When TiIrCu2 (space group P4/mmm) is calculated with r²SCAN+SOC, the density of states within about 0.2 eV of the Fermi level is 0.827 states/eV per atom. When LaRu2SiAs (space group I4mm) (+1% biaxial strain parallel to (001)) is calculated with HISS, the density of states within about 0.2 eV of the Fermi level is 0.302 states/eV per atom, the energy relative to the unstrained cell is 3.858 meV/atom and the mean in-plane stress, positive in tension is 3.475 GPa. When IrRh2Pt (space group I-4m2) is calculated with DFT-LDA, the density of states within about 0.2 eV of the Fermi level is 1.253 states/eV per atom and the mean Fermi velocity is 4.340 10⁵ m/s. When Hf5Pt3 (space group P-4m2) is calculated with r2SCAN meta-GGA, the density of states within about 0.2 eV of the Fermi level is 0.662 states/eV per atom.